Formula & Symmetry & Case & Theory & Remark & Result \\
\hline
MoFe2Ni & P4/mmm & - & r2SCAN & - & Curie-Weiss temperature θ_CW 350 K \\
wolframite-type InVO4 & P2/c, No. 13 & F_O, site 4g at 0.29 0.4 0.04, in the growth that favours it most & r2SCAN with HSE06 band edges & further charges may be stable & formation energy at the VBM for charge state 0 0.26 eV \\
film of cubic Mo3Si(110) on rhombohedral GeTe(11-20) & - & - & r2SCAN+rVV10 with HSE06 band edges & this method failed a lab check: a barrier's change between two metals on one substrate & hole barrier height -0.13 eV \\
Cr2RhPt9 & P4/mmm, No. 123 & - & r2SCAN+SOC & - & m_orb(Rh) for M ∥ c 0.051 μB; Cr orbital moment for magnetization along [110] 0.114 μB; Rh orbital moment for magnetization along [110] 0.044 μB \\
scheelite LuVO4 & - & Si_V, in the growth that favours it most & r2SCAN with HSE06 band edges & further charges may be stable & defect formation enthalpy with the Fermi energy at midgap 0.79 eV \\
Rb4HgS3 & Cc, No. 9 & - & r2SCAN+rVV10 & - & V_zz(Hg) 64.7 ×10²¹ V/m²; η of the EFG at Hg 0.05; unsigned quadrupole coupling constant (QCC) of Hg 605 MHz; highest NQR transition frequency for Hg 303 MHz \\
SbB3O6 & C2, No. 5 & at 600 K & r2SCAN & - & lattice thermal conductivity (κ_l) along [100] 6.0 W/m-K; b-axis lattice thermal conductivity 2.7 W/m-K; phonon thermal conductivity parallel to c 2.8 W/m-K \\
Ca4SmO(BO3)3 & Cm, No. 8 & - & r2SCAN & - & electron-polaron mass m_pol 1.5 m₀ \\
BaGe4O9 & P321, No. 150 & Fe_Ge, site 1a at 0 0 0, in the growth that favours it most & r2SCAN with HSE06 band edges & further charges may be stable & defect formation enthalpy with the Fermi energy at midgap 0.85 eV \\
BaAgAuGeS4 & C2, No. 5 & 197Au Mössbauer parameters & r2SCAN+rVV10 & - & ΔE_Q(Au) -4.40 mm/s; V_zz(Au) -41.4 ×10²¹ V/m²; η of the EFG at Au 0.13 \\
BaMnN3 & Cmcm, No. 63 & - & HSE06 & - & calculated VBM–CBM gap 0.2 eV \\
ScRuAuZn & Pmmm & - & r2SCAN & - & V_zz(Au) 27.4 ×10²¹ V/m²; η of the EFG at Au 0.16; unsigned quadrupole coupling constant (QCC) of Au 362 MHz; highest NQR transition frequency for Au 182 MHz \\
WSe2 & P6_3mc, No. 186 & electron transport & r2SCAN+SOC & The undoped crystal's own electrons and holes change the coefficient by 10 μV/K or more up to 10¹⁸ per cm³ at 900 K, and the second set's often at heavier doping and lower temperature too. Those values hang on the gap, and on giving electrons and holes the same relaxation time. r2SCAN usually makes a gap too narrow. HSE06 gives these bands a gap of 1.46 eV & maximum power factor divided by relaxation time at 300 K 15 ×10¹⁰ W/(m K² s); maximum power factor divided by relaxation time at 600 K 52 ×10¹⁰ W/(m K² s); maximum power factor divided by relaxation time at 900 K 84 ×10¹⁰ W/(m K² s) \\
Al2Se3 & Imm2 & - & r2SCAN+rVV10 & - & one-dimensional rms displacement of Al atoms at 298 K 0.105 Å; one-dimensional rms displacement of Se atoms at 298 K 0.107 Å \\
monolayer BiBrTe stacked on monolayer arsenene & - & - & r2SCAN+rVV10 & - & dipole-induced potential step at the interface -0.033 eV \\
Pd2OF2 & I4_1/amd, No. 141 & valence-band holes & HSE06+SOC & The holes are so heavy that they may hop rather than move in bands, which the calculation assumes & S (300 K, doping 1e+18 cm⁻³) 776 μV K⁻¹; S (300 K, doping 1e+19 cm⁻³) 578 μV K⁻¹; S (300 K, doping 1e+20 cm⁻³) 382 μV K⁻¹; S (300 K, doping 1e+21 cm⁻³) 200 μV K⁻¹ \\
V2O3(SeO3)2 & P21/c & Si on V's site, site 4e at 0.04 0.17 0.43, in the growth that favours it most & r2SCAN+rVV10 with HSE06 band edges & further charges may be stable & defect formation enthalpy with the Fermi energy at midgap 2.54 eV \\
2H-WS2 & P6_3/mmc, No. 194 & As_W & HSE06 & further charges may be stable & ZPL of the conduction-band-to-defect transition (initial charge state 0) 1.24 eV; E_rel (e⁻ capture at q = 0) 0.03 eV; emission maximum assuming radiative electron capture by a center of charge 0 1.20 eV; emission linewidth at 300 K for electron capture by the 0 charge state 0.09 eV \\
stannite-type CuZn2InS4 & - & Mn_Zn, in the growth that favours it most & r2SCAN with HSE06 band edges & - & defect formation enthalpy with the Fermi energy at midgap 0.06 eV \\
Co3TeO8 & C2/m & - & r2SCAN+U+rVV10 & - & average Bader volume of Co 7.2 Å^3; average Bader volume of Te 8.9 Å^3; average Bader volume of O 12.0 Å^3 \\
ZnSnO3 & R-3c, No. 167 & valence-band holes & HSE06+SOC & - & maximum power factor divided by relaxation time at 300 K 23 ×10¹⁰ W/(m K² s); maximum power factor divided by relaxation time at 600 K 44 ×10¹⁰ W/(m K² s); maximum power factor divided by relaxation time at 900 K 54 ×10¹⁰ W/(m K² s) \\
K2ReBrCl6 & P1 & - & r2SCAN+rVV10 shifted to the HSE06 gap & - & index of refraction at 589 nm 1.50 \\
Ca2AlVO5 & Cm, No. 8 & - & r2SCAN+U shifted to the HSE06 gap & - & reciprocal dispersive power 4.8 \\
Si/a-Sr0.8Si0.2O1.2 interface & - & - & r2SCAN & a learned potential made the glass; this method failed its lab check & insulator density 4.058 g/cm^3; ion-clamped dielectric constant of the insulator 2.974 \\
Ga4SbAs3 & P-43m & Ga vacancy & HSE06 & - & triple acceptor level (2-/3-) above E_v 0.84 eV; triple acceptor level (2-/3-) below E_c 0.02 eV \\
In0.4375Al0.5625P/Al0.1875Ga0.8125As heterojunction, (001) orientation, at the in-plane lattice constant of GaAs & - & - & HSE06+SOC & - & CBM of Al0.1875Ga0.8125As relative to In0.4375Al0.5625P -0.023 eV \\
Ca2MnAlSe5 & Cmc21 & - & r2SCAN & - & one-dimensional rms displacement of Ca atoms at 0 K 0.057 Å; one-dimensional rms displacement of Mn atoms at 0 K 0.050 Å; one-dimensional rms displacement of Al atoms at 0 K 0.054 Å; one-dimensional rms displacement of Se atoms at 0 K 0.047 Å \\
Ba3Pt8Au & R3m, No. 160 & 197Au Mössbauer parameters & r2SCAN & - & ΔE_Q(Au) -0.33 mm/s; V_zz(Au) -3.08 ×10²¹ V/m²; η of the EFG at Au 0.00 \\
Ba12Ag6Al & Im-3 & - & r2SCAN & - & magnetic moment per atom 0.0 μ_B/atom \\
Sr3ZnIrO6 & C2/c, No. 15 & - & r2SCAN & - & unsigned quadrupole coupling constant (QCC) of Ir 437 MHz; highest NQR transition frequency for Ir 229 MHz \\
Cu14AuZn & Amm2, No. 38 & - & r2SCAN & - & V_zz(Au) -5.58 ×10²¹ V/m²; η of the EFG at Au 0.44; unsigned quadrupole coupling constant (QCC) of Au 73.8 MHz; highest NQR transition frequency for Au 38.0 MHz \\
Ca2Pt2Au & C2/c, No. 15 & - & r2SCAN & - & V_zz(Au) -25.1 ×10²¹ V/m²; η of the EFG at Au 0.22; unsigned quadrupole coupling constant (QCC) of Au 332 MHz; highest NQR transition frequency for Au 168 MHz \\